compound  space group  case  functional  work function [eV]
Sc2Ta3Ge4  Pnma  (111) surface  DFT-r2SCAN  4.2
Y3Pd2Ag3 intermetallic  Cmcm, orthorhombic  (021) face  r²SCAN+rVV10  3.5
Ca5Al2Sb6 (calcium aluminum antimonide)  Pbam, orthorhombic  (041) face  DFT-r2SCAN  4.2
Y3ReC3  Cmcm  (010) surface  DFT-r2SCAN  2.5